First-principles data

[rev-vdW-DF2] SbBr3 on clean Cu(111), coverage 1.14 per nm², reacted: split into Sb (on Cu) and 3 × Br (on Cu), 3 Br-Sb bonds opened (remark: the same calculation in r2SCAN+rVV10 missed its lab check; other products may be lower): reactive adsorption energy from the gas (negative if exothermic) = -3.54 eV
[ωB97M-V//r²SCAN+rVV10] SiCl4 adsorbed on hydroxylated wurtzite ZnO(0001), with 5.6 bridging OH per nm², coverage 0.92 per nm², reacted: split into SiCl3 (on O) and Cl (on Zn), 1 Si-Cl bond opened (remark: not checked against measurements; the slab has an unscreened polarization field; other products may be lower): reactive adsorption energy from the gas (negative if exothermic) = -3.54 eV
[HSE06-D3//r²SCAN+rVV10] SiCl4 adsorbate on a clean InAs(110) substrate, coverage 0.64 per nm², reacted: split into SiCl3 (on As) and Cl (on In), 1 Si-Cl bond opened (remark: the same calculation in r2SCAN+rVV10 missed its lab check; other products may be lower): reactive adsorption energy from the gas (negative if exothermic) = -1.56 eV
[RPBE] F2 adsorbed on bare Pt(111), coverage 0.94 per nm², reacted: split into 2 × F (on Pt), 1 F-F bond opened (remark: the same calculation in r2SCAN+rVV10 missed its lab check): reactive adsorption energy from the gas (negative if exothermic) = -3.38 eV
[RPBE-D3//r²SCAN+rVV10] N,N'-dimethylacetamidine adsorbed on α-cristobalite SiO2(101) with 4.9 single silanols per nm², coverage 0.61 per nm², reacted: C4H11N2 (with H from the surface, unbound) (remark: the same calculation in r2SCAN+rVV10 missed its lab check; other products may be lower): reactive adsorption energy from the gas (negative if exothermic) = -1.26 eV
[vdW-DF2] GeCl4 adsorbed on Ir(111), with a quarter layer of O in fcc hollows (2×2), coverage 0.98 per nm², reacted: split into GeCl (on Ir) and 3 × Cl (on Ir), 3 Ge-Cl bonds opened (remark: not checked against measurements; other products may be lower): reactive adsorption energy from the gas (negative if exothermic) = -1.45 eV
[r²SCAN+rVV10] AlCl3 on pristine cubic (bixbyite) Y2O3(111), coverage 0.52 per nm², reacted: split into AlCl2 (on O and Y) and Cl (on Y), 1 Al-Cl bond opened (remark: not checked against measurements; counts from the monomer, though the vapour can be largely dimers; other products may be lower): reactive adsorption energy from the gas (negative if exothermic) = -4.56 eV
[rev-vdW-DF2] RuCpEt(CO)2 adsorbed on bare θ-TaN(0001), ending in Ta, coverage 1.12 per nm², reacted: split into RuC7H5O2 (on Ta) and C2H5 (on Ta), 1 Ru-C bond opened (remark: the same calculation in r2SCAN+rVV10 missed its lab check; the surface is metastable, as it has a lower form; other products may be lower): reactive adsorption energy from the gas (negative if exothermic) = -7.56 eV